{"formula": "free-standing h-BN monolayer with one six-membered ring removed, plus one Au adatom", "xc": "RPBE on r²SCAN+rVV10 geometries", "remark": "the same calculation in r2SCAN+rVV10 missed its lab check", "binding energy (at its deepest site, against the free atom, positive if bound) [eV]": 3.21, "energy relative to an adatom on the pristine sheet (at its deepest site) [eV]": -3.40}
{"formula": "Pd adatom on freestanding pristine h-BN monolayer, biaxially stretched by 6%", "xc": "rev-vdW-DF2 on r²SCAN+rVV10 geometries", "remark": "the same calculation in r2SCAN+rVV10 missed its lab check", "binding energy (at its deepest site, against the free atom, positive if bound) [eV]": 1.42, "energy relative to the free atom (at the transition state for passing through) [eV]": 2.86}
{"formula": "isolated Pt atom on unsupported graphene with a tetravacancy centred on one C site, its three neighbours also missing", "xc": "HSE06+rVV10 on r²SCAN+rVV10 geometries", "remark": "the same calculation in r2SCAN+rVV10 missed its lab check", "binding energy (at its deepest site, against the free atom, positive if bound) [eV]": 5.34, "energy relative to an adatom on the pristine sheet (at its deepest site) [eV]": -3.75}
{"formula": "Cu", "sg": "Fm-3m", "case": "N-P pair (interstitial N and P on Cu's site), 108-site supercell, 1.67 Å apart, sharing no host neighbours, N beside 4 Cu", "xc": "RPBE on rescaled r²SCAN geometries", "remark": "not checked against measurements", "binding energy (positive if they attract) [eV]": 0.513}
{"formula": "one Cu atom on free-standing graphene with a single C vacancy under 4% biaxial tensile strain", "xc": "RPBE on r²SCAN+rVV10 geometries", "remark": "the same calculation in r2SCAN+rVV10 missed its lab check", "binding energy (at its deepest site, against the free atom, positive if bound) [eV]": 3.98, "energy relative to the free atom (at the transition state for passing through) [eV]": -3.28, "energy relative to an adatom on the pristine sheet (at its deepest site) [eV]": -3.94, "energy relative to an adatom on the pristine sheet (at the transition state for passing through) [eV]": -3.24}
{"formula": "one Ir atom on free-standing monolayer h-BN with a 21.8° tilt boundary of pentagons and heptagons, with B-B bonds", "xc": "HSE06+rVV10 on r²SCAN+rVV10 geometries", "remark": "the same calculation in r2SCAN+rVV10 missed its lab check", "binding energy (at its deepest site, against the free atom, positive if bound) [eV]": 3.03, "energy relative to the free atom (at the transition state for passing through) [eV]": -0.07, "energy relative to an adatom on the pristine sheet (at its deepest site) [eV]": -2.13, "energy relative to an adatom on the pristine sheet (at the transition state for passing through) [eV]": 0.83}
{"formula": "Nb/1H-NbS2 free-standing monolayer with one S2 double vacancy, both S atoms of a column removed (one Nb atom)", "xc": "rev-vdW-DF2", "remark": "the same calculation in r2SCAN+rVV10 missed its lab check; a lower state that displaces an atom of the sheet isn't counted", "binding energy (at its deepest site, against the free atom, positive if bound) [eV]": 7.02, "energy relative to bulk Nb (at its deepest site) [eV]": 0.32, "energy relative to an adatom on the pristine sheet (at its deepest site) [eV]": 0.40}
{"formula": "one Fe atom on free-standing monolayer 1T-PtSe2 with one Se vacancy in the upper face", "xc": "r²SCAN+rVV10", "remark": "this method missed its lab check", "binding energy (at its deepest site, against the free atom, positive if bound) [eV]": 4.50, "energy relative to bulk Fe (at its deepest site) [eV]": 0.38, "energy relative to an adatom on the pristine sheet (at its deepest site) [eV]": -2.33}
{"formula": "Al", "sg": "Fm-3m", "case": "Ru-N pair (Ru on Al's site and interstitial N), 108-site supercell, 3.45 Å apart, sharing 2 host neighbours, N beside 4 Al", "xc": "RPBE on rescaled r²SCAN geometries", "remark": "not checked against measurements; takes r2SCAN's k-mesh correction, which is too large for this functional; may not be converged with the k-mesh", "binding energy (positive if they attract) [eV]": 0.020}
{"formula": "one W atom on free-standing monolayer 1H-TaS2 with O in place of one S of the upper face", "xc": "r²SCAN+rVV10 on rev-vdW-DF2 geometries", "remark": "this method missed its lab check; noisy, as this method makes the sheet falsely magnetic", "binding energy (at its deepest site, against the free atom, positive if bound) [eV]": 6.71, "energy relative to the free atom (at the transition state for passing through) [eV]": -3.49, "energy relative to an adatom on the pristine sheet (at its deepest site) [eV]": -1.39, "energy relative to an adatom on the pristine sheet (at the transition state for passing through) [eV]": 1.83}
{"formula": "Cs/1T-PtSe2 monolayer with one upper-face Se monovacancy (one Cs atom, no substrate)", "xc": "RPBE on r²SCAN+rVV10 geometries", "remark": "the same calculation in r2SCAN+rVV10 missed its lab check", "binding energy (at its deepest site, against the free atom, positive if bound) [eV]": 2.33, "energy relative to the free atom (at the transition state for passing through) [eV]": 2.95, "energy relative to an adatom on the pristine sheet (at its deepest site) [eV]": -0.79, "energy relative to an adatom on the pristine sheet (at the transition state for passing through) [eV]": 4.50}
{"formula": "Ir/1T-ZrS2 monolayer with one upper-face S monovacancy (one Ir atom, no substrate)", "xc": "rev-vdW-DF2 on r²SCAN+rVV10 geometries", "remark": "the same calculation in r2SCAN+rVV10 missed its lab check", "binding energy (at its deepest site, against the free atom, positive if bound) [eV]": 6.76, "energy relative to the free atom (at the transition state for passing through) [eV]": -4.83, "energy relative to an adatom on the pristine sheet (at its deepest site) [eV]": -1.13, "energy relative to an adatom on the pristine sheet (at the transition state for passing through) [eV]": 0.80}